First-principles data

1. double perovskite LiLa2RuO6: PBE (remark: not the ground state) shortest Ru–X distance (X in the first shell) 1.968 Å, longest Ru–X distance (X = first-shell neighbor) 1.978 Å
2. Ru5GeSi2 in P2/m, No. 10: PBE shortest Ru–X distance (X in the first shell) 2.378 Å, longest Ru–X distance (X = first-shell neighbor) 2.940 Å
3. RuCo4Cu in C2/m, No. 12: PBE shortest Ru–X distance (X in the first shell) 2.527 Å, longest Ru–X distance (X = first-shell neighbor) 2.555 Å
4. RuNiGe2 in P21: PBE shortest Ru–X distance (X in the first shell) 2.459 Å, longest Ru–X distance (X = first-shell neighbor) 3.041 Å
5. RuCo2NiSi8 in Cm, No. 8: r2SCAN shortest Ru–X distance (X in the first shell) 2.400 Å, longest Ru–X distance (X = first-shell neighbor) 2.431 Å
6. RuMn3O8 in Pm, No. 6: PBE (remark: not the ground state; doubtful) shortest Ru–X distance (X in the first shell) 1.942 Å, longest Ru–X distance (X = first-shell neighbor) 2.015 Å
7. RuCo2Cu in C2/m: PBEsol (remark: not the ground state) shortest Ru–X distance (X in the first shell) 2.509 Å, longest Ru–X distance (X = first-shell neighbor) 2.530 Å
8. RuVO4 in P21/c, No. 14: PBEsol shortest Ru–X distance (X in the first shell) 1.969 Å, longest Ru–X distance (X = first-shell neighbor) 1.999 Å
9. RuCo3Si8 in C2/m: PBE shortest Ru–X distance (X in the first shell) 2.440 Å, longest Ru–X distance (X = first-shell neighbor) 2.465 Å